[r2SCAN on r2SCAN+rVV10 geometries] bare (111)-oriented copper surface, intact adsorbed AsH2(tBu), adsorbed at an areal density of 1.14/nm²: post-adsorption work function φ = 3.59 eV
[r2SCAN on r2SCAN+rVV10 geometries] bare (0001)-oriented titanium surface, adsorbed product of the step H2 → H* + H* (H2 dissociates at a bond to H), adsorbed at an areal density of 0.84/nm² (remark: the product may have lower forms): post-adsorption work function φ = 4.52 eV
[r2SCAN on r2SCAN+rVV10 geometries] bare (111)-oriented iridium surface, intact adsorbed TiI4, adsorbed at an areal density of 0.98/nm² (remark: partly dissociated, with a bond stretched by over 18%; at best metastable, as a reacted form is lower): post-adsorption work function φ = 4.31 eV
[r2SCAN on r2SCAN+rVV10 geometries] bare cubic TaN(100), distorted, intact adsorbed N2, coverage 0.65 per nm² (remark: the thin slab distorts; the surface is metastable, as it has a lower form): post-adsorption work function φ = 3.60 eV
[r2SCAN on r2SCAN+rVV10 geometries] bare (111)-oriented aluminum surface, reacted SiHCl3 (split into Cl2HSi (on Al) and Cl (on Al)), adsorbed at an areal density of 0.91/nm² (remark: other products may be lower): post-adsorption work function φ = 4.73 eV
[r2SCAN on r2SCAN+rVV10 geometries] bare (111)-oriented palladium surface, reacted GeH4 (split into GeH (on Pd) and 3 × H (on Pd)), adsorbed at an areal density of 0.95/nm² (remark: other products may be lower): post-adsorption work function φ = 4.97 eV
[r2SCAN on r2SCAN+rVV10 geometries] bare (0001)-oriented ruthenium surface, reacted Ru(EtCp)2 (rearranged), adsorbed at an areal density of 0.99/nm² (remark: other products may be lower): post-adsorption work function φ = 3.54 eV
[r2SCAN on r2SCAN+rVV10 geometries] bare (111)-oriented rhodium surface, adsorbed product of the step WCl4* → WCl3* + Cl* (earlier: WCl5 dissociates at its bond to Cl), adsorbed at an areal density of 1.01/nm² (remark: the product may have lower forms): post-adsorption work function φ = 5.27 eV
[r2SCAN on r2SCAN+rVV10 geometries] bare C54-TiSi2(001), reacted InCl3 (split into In (on Si) and 3 × Cl (on Ti)), coverage 0.64 per nm² (remark: the thin slab distorts; the surface is metastable, as it has a lower form; other products may be lower): post-adsorption work function φ = 4.33 eV
[r2SCAN on r2SCAN+rVV10 geometries] (111)-oriented TiN with one NH on every N site of the next growth layer, adsorbed atomic F, adsorbed at an areal density of 1.08/nm² (remark: an idealized termination; a bond of the surface opens): post-adsorption work function φ = 3.01 eV
[r2SCAN on r2SCAN+rVV10 geometries] bare (0001)-oriented cobalt surface, reacted CF2 (split into CF (on Co) and F (on Co)), adsorbed at an areal density of 1.19/nm² (remark: other products may be lower): post-adsorption work function φ = 5.28 eV